Al$_3$Ga$_4$P$_4$As$_3$ in R3m by TASK => hole effective mass (harmonic mean over directions) 0.301 m_e